[revTPSS] tetragonal FeBaSi4O10 (No. 130): heat of formation = -2.65 eV per atom